{"compound": "LaY3Ga4", "space_group": "P4/mmm", "method": "MS-PBEl", "density of electronic states g(E) within roughly 0.4 eV on either side of the Fermi level [states/eV per atom]": 0.508}
{"compound": "Sr4RuFeO8", "space_group": "Cmmm", "system": "neutral O interstitial, 28-atom cell, from the pure elements", "method": "LDA", "remark": "doubtful: it includes the strain energy of another functional's geometry", "defect formation enthalpy ΔH_f [eV]": -0.2}
{"compound": "Rb2AsOF5(100) surface", "space_group": "I4mm, #107", "system": "t_film = 8.9 Å", "method": "HSE06", "VBM depth below vacuum [eV]": 7.3}
{"compound": "SnZrHfS6", "space_group": "R3, #146", "system": "2D sheet, 2-layer slab", "method": "HSE06+D3", "theoretical direct band gap [eV]": 1.992}
{"compound": "Ag5F3Br2(100) surface", "space_group": "C2/m, #12", "system": "t_film = 15.4 Å", "method": "HSE06", "conduction band minimum below the vacuum level [eV]": 5.1}
{"compound": "CsNiBr3", "space_group": "P63/mmc", "method": "HSE06", "theoretical electronic band gap [eV]": 3.4}
{"compound": "Mo6PtGa", "space_group": "Pm-3", "system": "neutral Mo vacancy, 32-atom cell", "method": "AM05", "density of electronic states g(E) within roughly 0.4 eV on either side of the Fermi level [states/eV per atom]": 0.779}
{"compound": "AlGa4N2P3", "system": "film, in (11-20) orientation,, approximately 7 Å thick, indexed in the unit cell of the ordered structure", "method": "r2SCAN", "conduction band minimum below the vacuum level [eV]": 4.2}
{"compound": "Mn2Cu2Rb2Te3S", "space_group": "C2, #5", "method": "HSE06", "remark": "not the ground state", "formation energy from the elements [eV atom⁻¹]": -0.8}
{"compound": "MoWTa3(001) surface", "space_group": "C2/m, #12", "system": "t_film = 11.1 Å", "method": "r2SCAN", "surface energy per unit area [J/m^2]": 3.5}
{"compound": "H4Hg2N2BrCl", "space_group": "Pmm2, #25", "method": "HSE06+D3", "remark": "doubtful: two programs disagree under rev-vdW-DF2", "average distance between Cl and its 2 nearest neighbours [angstrom]": 2.383}
{"compound": "BaPt3", "space_group": "R-3m", "system": "(10-10) surface, 5.2 Å film", "method": "LDA", "work function [eV]": 3.2}